With r2SCAN+U, we obtain for AcCrPuO6 (P-31c) an E_f of -2.91 eV per atom. With r²SCAN, we obtain for CrPt₃Cu₂ intermetallic (Cmmm) an E_f of -0.29 eV per atom.